formula & space group & system & method & result \\
\hline
Ga$_{2}$In$_{2}$SrBa$_{3}$O$_{10}$ & P1 & - & MACE-MPA-0 (machine-learned potential) & ΔE$_{f}$ -2.35 eV atom⁻¹ \\
Sc$_{6}$Se$_{2}$S$_{3}$ & C2/m & (010) facet, 16.4 Å film & r2SCAN & WF 3.29 eV \\
PbCdSn2SeS3 & Cm & - & PET-MAD-S 1.6 (machine-learned potential) & Hill shear modulus 20.72 GPa; aggregate Young's modulus Y (VRH) 53.57 GPa; ω$_{max}$(Γ) of the simulation cell 230.7 1/cm; Poisson's ratio (Voigt–Reuss–Hill average) 0.293; polycrystalline longitudinal sound velocity 3.412 km s⁻¹; transverse elastic wave velocity in the polycrystal 1.847 km s⁻¹ \\
In$_{5}$AsSb$_{4}$ & I$\bar{4}$ & - & PBEsol & theoretical ε(lowest unoccupied) − ε(highest occupied) 0.000 eV \\